| compound | space group | method | electron mass parallel to the a-axis [m_0] | electron effective mass m$_{e}$* along the b direction [m_0] | c-axis electron effective mass [m_0] |
|---|---|---|---|---|---|
| Li$_{3}$TcO$_{4}$ | Pmmn, No. 59 | DFT (r2SCAN) | 1.0 | 8.0 | 37 |